Computed values

Calculations on Pb3O2 (R-3m) with r2SCAN+rVV10 yield a net spin moment of 0.0 μB per atom. With r²SCAN, we obtain for Ta2Au2Ge (P4/n, tetragonal) a net spin moment of 0.0 μB per atom. With r2SCAN+U, we obtain for NiIn2O5 (P-1, triclinic) (remark: the magnetic order is undecided) a net spin moment of 0.0 μB per atom. Calculations on CaNiMoO6 (P312) with r2SCAN+U yield a net spin moment of 0.0 μB per atom.